Simulation summary

We ran DFT-HSE06 on Cu8AuNi2(001) surface (C2/m, #12) (d_slab = 11.0 Å) and found that its density of states N(E) averaged over approximately EF ± 0.2 eV is 0.284 states/eV per atom. When SnPtU(10-10) surface (P-62m, #189) (d_slab = 6.3 Å) is calculated with DFT-PBEsol, the density of states N(E) averaged over approximately EF ± 0.2 eV is 2.512 states/eV per atom and the spin polarization near the Fermi level is 71.93 %. We ran DFT-r2SCAN on AlB2-type ZrB2(10-11) surface (P6/mmm, #191) (d_slab = 8.6 Å) and found that its density of states N(E) averaged over approximately EF ± 0.2 eV is 0.225 states/eV per atom. We ran r2SCAN+SOC on the (311) surface of fcc Ir (Fm-3m) (10.4 Å film) and found that its density of states N(E) averaged over approximately EF ± 0.2 eV is 1.055 states/eV per atom. When ZnNiHfMg(110) surface (F-43m, #216) (d_slab = 6.7 Å) is calculated with DFT-HSE06, the density of states N(E) averaged over approximately EF ± 0.2 eV is 0.536 states/eV per atom. When AlFe2Cr(110) surface (P4/mmm, #123) (d_slab = 5.9 Å) is calculated with rev-vdW-DF2, the density of states N(E) averaged over approximately EF ± 0.2 eV is 1.056 states/eV per atom and the maximum site-projected spin moment is 0.000 μ_B. We ran DFT-PBEsol on the (110) surface of TiNb (P4/nmm) (6.9 Å film) and found that its density of states N(E) averaged over approximately EF ± 0.2 eV is 1.644 states/eV per atom. We ran DFT (LDA) on the (100) surface of WPt2Ni (I4/mmm) (7.6 Å film) and found that its density of states N(E) averaged over approximately EF ± 0.2 eV is 0.730 states/eV per atom. When the (110) surface of Sr2PdAg (Fm-3m) (7.9 Å film) is calculated with HISS, the density of states N(E) averaged over approximately EF ± 0.2 eV is 0.339 states/eV per atom. We ran DFT-PBEsol on AuPt2Hf(110) surface (P4/mmm, #123) (d_slab = 7.3 Å) and found that its density of states N(E) averaged over approximately EF ± 0.2 eV is 0.400 states/eV per atom. When YGeS (P4/nmm) is calculated with HISS+SOC, the density of states N(E) averaged over approximately EF ± 0.2 eV is 0.266 states/eV per atom. When SnAg2 (I4/mmm, #139) is calculated with DFT-HSE06, the density of states N(E) averaged over approximately EF ± 0.2 eV is 0.274 states/eV per atom. When Ga2IrLa5(100) surface (Pbam, #55) (d_slab = 15.8 Å) is calculated with DFT-r2SCAN, the density of states N(E) averaged over approximately EF ± 0.2 eV is 0.986 states/eV per atom. We ran DFT (LDA) on the (311) surface of Pu3Ga (Pm-3m) (6.7 Å film) (remark: not the ground state) and found that its density of states N(E) averaged over approximately EF ± 0.2 eV is 4.041 states/eV per atom, its spin polarization near the Fermi level is 72.64 % and its maximum site-projected spin moment is 5.167 μ_B. When NbCo (Pnma) is calculated with DFT-PBEsol, the density of states N(E) averaged over approximately EF ± 0.2 eV is 0.706 states/eV per atom. We ran HSEsol on the (11-20) surface of FeCo3Pd2 (P3m1) (7.8 Å film) and found that its density of states N(E) averaged over approximately EF ± 0.2 eV is 0.245 states/eV per atom, its spin polarization near the Fermi level is 1.47 % and its maximum site-projected spin moment is 3.327 μ_B. We ran r2SCAN+SOC on PtSbSe (Pmn21, #31) and found that its density of states N(E) averaged over approximately EF ± 0.2 eV is 0.500 states/eV per atom. We ran DFT-PBEsol on Al3Cu3Ni2(10-10) surface (P-62m, #189) (d_slab = 5.6 Å) and found that its density of states N(E) averaged over approximately EF ± 0.2 eV is 0.605 states/eV per atom. We ran DFT-r2SCAN on the (010) surface of Au4InSn2 (Pbam) (15.6 Å film) and found that its density of states N(E) averaged over approximately EF ± 0.2 eV is 0.329 states/eV per atom. When a (001)-oriented film of Bi2Pd4Sr (thickness ≈ 11 Å, indices referred to the ordered cell) is calculated with HSE03, the density of states N(E) averaged over approximately EF ± 0.2 eV is 0.494 states/eV per atom. We ran HSEsol on a (100) film of Fe2Co3Ni2 (about 8 Å thick (on the ordered crystal's own axes)) and found that its density of states N(E) averaged over approximately EF ± 0.2 eV is 0.359 states/eV per atom, its spin polarization near the Fermi level is -25.32 % and its maximum site-projected spin moment is 3.360 μ_B. We ran DFT-r2SCAN on Pt4La4Sr(100) surface (I4/m, #87) (d_slab = 4.8 Å) and found that its density of states N(E) averaged over approximately EF ± 0.2 eV is 0.727 states/eV per atom. When the (100) surface of BaAu2SnSb (I-4m2) (9.4 Å film) is calculated with MGGAC, the density of states N(E) averaged over approximately EF ± 0.2 eV is 0.422 states/eV per atom. We ran DFT-HSE06 on RuHf2(110) surface (P4/mmm, #123) (d_slab = 9.1 Å) and found that its density of states N(E) averaged over approximately EF ± 0.2 eV is 0.492 states/eV per atom. When a (111) film of TiAl3 (about 9 Å thick, with Ir for the outermost Al) is calculated with LDA (VWN), the density of states N(E) averaged over approximately EF ± 0.2 eV is 0.757 states/eV per atom. We ran DFT-r2SCAN on GaZnPdCa(11-20) surface (R3m, #160) (d_slab = 4.3 Å) (remark: doubtful) and found that its density of states N(E) averaged over approximately EF ± 0.2 eV is 0.656 states/eV per atom. When a (001)-oriented film of TaHfSi (~7 Å thick, indexed on the ordered crystal's axes, outermost Hf replaced by Zr) is calculated with DFT-PBEsol, the density of states N(E) averaged over approximately EF ± 0.2 eV is 0.702 states/eV per atom. When Sn3Ni2IrLa3(10-10) surface (P-62m, #189) (d_slab = 19.2 Å) is calculated with DFT-r2SCAN, the density of states N(E) averaged over approximately EF ± 0.2 eV is 0.435 states/eV per atom. We ran DFT-HSE06 on Al2CuAu6(001) surface (Fmmm, #69) (d_slab = 12.4 Å) (remark: doubtful) and found that its density of states N(E) averaged over approximately EF ± 0.2 eV is 0.278 states/eV per atom. We ran HSEsol on MoZr2Ge6(001) surface (C222, #21) (d_slab = 20.6 Å) (remark: doubtful) and found that its density of states N(E) averaged over approximately EF ± 0.2 eV is 0.322 states/eV per atom. When CaRu2GeAs (I4mm) is calculated with DFT-PBEsol, the density of states N(E) averaged over approximately EF ± 0.2 eV is 0.552 states/eV per atom, the Voigt–Reuss–Hill shear modulus is 61.58 GPa, the Young's modulus E in the Hill approximation is 157.9 GPa, the single-crystal elastic constant C11 is 219.2 GPa, the single-crystal elastic constant C12 is 89.03 GPa and the single-crystal elastic constant C13 is 78.55 GPa. When the (010) surface of Zr4BTe4 (C2/m) (5.6 Å film) is calculated with DFT-PBEsol, the density of states N(E) averaged over approximately EF ± 0.2 eV is 0.472 states/eV per atom.